Relaxed structures from a DFT study of the reaction GeH4(g) → GeH3* + H* (dissociative adsorption) at the two atoms of one dimer (bare Si and bare Si) on clean Si(001)-2×1, with one As atom in the nearest like top site that isn't bonded to the site

They can include metastable forms and reference structures, such as a clean host or a free molecule. Learned potentials proposed many of the starting structures, and made any amorphous part.

A slab (AsGeH36Si111, net moment 1 μB), relaxed in r2SCAN+rVV10 with the first 64 atoms held:
149
Lattice="15.3748 0 0 0 15.3748 0 0 0 25" pbc="T T F"
H 1.922 0.789 6
H 5.766 0.789 6
H 9.609 0.789 6
H 13.453 0.789 6
H 1.922 3.055 6
H 5.766 3.055 6
H 9.609 3.055 6
H 13.453 3.055 6
H 1.922 4.633 6
H 5.766 4.633 6
H 9.609 4.633 6
H 13.453 4.633 6
H 1.922 6.899 6
H 5.766 6.899 6
H 9.609 6.899 6
H 13.453 6.899 6
H 1.922 8.476 6
H 5.766 8.476 6
H 9.609 8.476 6
H 13.453 8.476 6
H 1.922 10.742 6
H 5.766 10.742 6
H 9.609 10.742 6
H 13.453 10.742 6
H 1.922 12.32 6
H 5.766 12.32 6
H 9.609 12.32 6
H 13.453 12.32 6
H 1.922 14.586 6
H 5.766 14.586 6
H 9.609 14.586 6
H 13.453 14.586 6
Si 1.922 1.922 6.968
Si 5.766 1.922 6.968
Si 9.609 1.922 6.968
Si 13.453 1.922 6.968
Si 1.922 5.766 6.968
Si 5.766 5.766 6.968
Si 9.609 5.766 6.968
Si 13.453 5.766 6.968
Si 1.922 9.609 6.968
Si 5.766 9.609 6.968
Si 9.609 9.609 6.968
Si 13.453 9.609 6.968
Si 1.922 13.453 6.968
Si 5.766 13.453 6.968
Si 9.609 13.453 6.968
Si 13.453 13.453 6.968
Si 0 1.922 8.327
Si 3.844 1.922 8.327
Si 7.687 1.922 8.327
Si 11.531 1.922 8.327
Si 0 5.766 8.327
Si 3.844 5.766 8.327
Si 7.687 5.766 8.327
Si 11.531 5.766 8.327
Si 0 9.609 8.327
Si 3.844 9.609 8.327
Si 7.687 9.609 8.327
Si 11.531 9.609 8.327
Si 0 13.453 8.327
Si 3.844 13.453 8.327
Si 7.687 13.453 8.327
Si 11.531 13.453 8.327
Si 3.878 0 9.695
Si 7.65 -0.001 9.693
Si 11.565 0 9.682
Si 15.325 0.001 9.677
Si 3.889 3.844 9.672
Si 7.656 3.845 9.673
Si 11.583 3.843 9.684
Si 15.339 3.844 9.694
Si 3.876 7.687 9.692
Si 7.649 7.689 9.688
Si 11.57 7.687 9.676
Si 15.325 7.687 9.675
Si 3.891 11.531 9.676
Si 7.649 11.53 9.676
Si 11.568 11.532 9.692
Si 15.337 11.531 9.693
Si 1.901 0 10.942
Si 1.942 3.844 10.939
Si 9.615 3.847 10.927
Si 1.9 7.687 10.94
Si 9.617 7.694 10.94
Si 1.939 11.532 10.938
Si 9.598 11.532 10.945
Si 9.613 15.372 10.957
Si 13.445 0.002 11.133
Si 5.771 3.843 11.116
Si 13.447 7.685 11.13
Si 5.77 11.529 11.128
Si 13.457 3.846 11.162
Si 5.765 7.689 11.15
Si 13.452 11.528 11.158
Si 5.767 15.371 11.158
Si 9.651 5.764 12.238
Si 1.924 1.923 12.269
Si 9.64 1.935 12.253
Si 1.92 5.765 12.267
Si 1.919 9.61 12.265
Si 9.614 9.613 12.264
Si 9.601 13.447 12.279
Si 1.922 13.451 12.269
Si 5.762 1.941 12.543
Si 5.766 5.749 12.538
Si 5.772 9.617 12.55
Si 13.445 1.913 12.559
Si 13.437 5.779 12.559
Si 13.443 9.593 12.553
Si 5.77 13.437 12.555
Si 13.45 13.463 12.551
Si 7.819 2.009 13.746
Si 7.836 5.695 13.718
Si 0.106 1.812 13.803
Si 11.404 1.851 13.797
Si 3.74 2.036 13.805
Si 3.741 5.652 13.799
Si 0.101 5.875 13.802
Si 11.396 5.87 13.797
Si 0.102 9.495 13.801
Si 11.417 9.478 13.812
Si 3.739 9.724 13.793
Si 7.814 9.701 13.778
Si 3.739 13.338 13.801
Si 7.791 13.327 13.819
Si 11.421 13.542 13.803
Si 0.104 13.563 13.803
Si 2.867 -0.001 14.533
Si 0.982 3.845 14.538
Si 2.865 7.689 14.523
Si 0.979 11.528 14.535
Si 10.545 11.509 14.534
Si 8.682 15.359 14.543
Si 8.646 7.691 14.669
Si 10.778 3.859 14.839
Si 10.894 0.004 15.209
As 8.361 3.862 15.203
Si 0.645 0 15.258
Si 3.21 3.847 15.265
Si 0.648 7.685 15.256
Si 10.942 7.675 15.303
Si 3.205 11.528 15.261
Si 8.321 11.501 15.258
H 7.913 7.668 16.364
H 5.742 8.879 16.362
H 5.812 6.352 16.517
Ge 6.431 7.667 16.959
H 6.632 7.764 18.461

A slab (AsGeH36Si111, net moment 1 μB), relaxed in r2SCAN+rVV10 with the first 64 atoms held:
149
Lattice="15.3748 0 0 0 15.3748 0 0 0 25" pbc="T T F"
H 1.922 0.789 6
H 5.766 0.789 6
H 9.609 0.789 6
H 13.453 0.789 6
H 1.922 3.055 6
H 5.766 3.055 6
H 9.609 3.055 6
H 13.453 3.055 6
H 1.922 4.633 6
H 5.766 4.633 6
H 9.609 4.633 6
H 13.453 4.633 6
H 1.922 6.899 6
H 5.766 6.899 6
H 9.609 6.899 6
H 13.453 6.899 6
H 1.922 8.476 6
H 5.766 8.476 6
H 9.609 8.476 6
H 13.453 8.476 6
H 1.922 10.742 6
H 5.766 10.742 6
H 9.609 10.742 6
H 13.453 10.742 6
H 1.922 12.32 6
H 5.766 12.32 6
H 9.609 12.32 6
H 13.453 12.32 6
H 1.922 14.586 6
H 5.766 14.586 6
H 9.609 14.586 6
H 13.453 14.586 6
Si 1.922 1.922 6.968
Si 5.766 1.922 6.968
Si 9.609 1.922 6.968
Si 13.453 1.922 6.968
Si 1.922 5.766 6.968
Si 5.766 5.766 6.968
Si 9.609 5.766 6.968
Si 13.453 5.766 6.968
Si 1.922 9.609 6.968
Si 5.766 9.609 6.968
Si 9.609 9.609 6.968
Si 13.453 9.609 6.968
Si 1.922 13.453 6.968
Si 5.766 13.453 6.968
Si 9.609 13.453 6.968
Si 13.453 13.453 6.968
Si 0 1.922 8.327
Si 3.844 1.922 8.327
Si 7.687 1.922 8.327
Si 11.531 1.922 8.327
Si 0 5.766 8.327
Si 3.844 5.766 8.327
Si 7.687 5.766 8.327
Si 11.531 5.766 8.327
Si 0 9.609 8.327
Si 3.844 9.609 8.327
Si 7.687 9.609 8.327
Si 11.531 9.609 8.327
Si 0 13.453 8.327
Si 3.844 13.453 8.327
Si 7.687 13.453 8.327
Si 11.531 13.453 8.327
Si 3.878 0 9.695
Si 7.65 -0.001 9.693
Si 11.564 0 9.682
Si 15.325 0.001 9.678
Si 3.889 3.844 9.671
Si 7.657 3.845 9.674
Si 11.583 3.843 9.683
Si 15.339 3.844 9.694
Si 3.876 7.687 9.693
Si 7.649 7.69 9.688
Si 11.569 7.687 9.676
Si 15.325 7.687 9.676
Si 3.891 11.531 9.675
Si 7.649 11.53 9.676
Si 11.567 11.532 9.693
Si 15.338 11.531 9.693
Si 1.902 0 10.943
Si 1.942 3.843 10.938
Si 9.616 3.846 10.927
Si 1.901 7.687 10.941
Si 9.616 7.693 10.94
Si 1.94 11.532 10.937
Si 9.598 11.531 10.946
Si 9.613 15.372 10.958
Si 13.446 0.002 11.133
Si 5.772 3.843 11.115
Si 13.447 7.684 11.13
Si 5.771 11.53 11.128
Si 13.457 3.845 11.162
Si 5.764 7.689 11.15
Si 13.452 11.528 11.158
Si 5.767 15.372 11.158
Si 9.653 5.762 12.237
Si 1.925 1.924 12.269
Si 9.641 1.935 12.254
Si 1.921 5.763 12.266
Si 1.92 9.611 12.266
Si 9.613 9.611 12.265
Si 9.6 13.447 12.279
Si 1.922 13.451 12.268
Si 5.763 1.941 12.543
Si 5.766 5.749 12.537
Si 13.445 1.913 12.559
Si 13.436 5.778 12.558
Si 5.772 9.618 12.551
Si 13.441 9.594 12.552
Si 5.77 13.437 12.555
Si 13.45 13.462 12.551
Si 7.819 2.01 13.746
Si 7.837 5.695 13.714
Si 0.106 1.812 13.803
Si 11.405 1.852 13.797
Si 3.741 2.037 13.805
Si 3.741 5.652 13.797
Si 0.1 5.871 13.798
Si 11.397 5.871 13.797
Si 0.1 9.499 13.8
Si 11.416 9.478 13.812
Si 3.74 9.725 13.796
Si 7.813 9.7 13.78
Si 3.739 13.338 13.801
Si 7.79 13.329 13.819
Si 11.421 13.543 13.802
Si 0.105 13.562 13.802
Si 2.868 -0.001 14.533
Si 0.984 3.844 14.538
Si 2.868 7.689 14.523
Si 0.98 11.529 14.537
Si 10.545 11.51 14.53
Si 8.681 15.36 14.542
Si 8.647 7.69 14.666
Si 10.779 3.861 14.837
Si 10.893 0.005 15.207
As 8.363 3.863 15.201
Si 0.649 7.684 15.244
Si 0.645 0 15.257
Si 3.213 3.848 15.266
Si 10.941 7.675 15.302
Si 3.207 11.529 15.264
Si 8.322 11.503 15.256
H 5.778 6.393 16.4
H 7.918 7.654 16.355
H 5.788 8.925 16.461
Ge 6.436 7.644 16.952
H 6.641 7.606 18.455
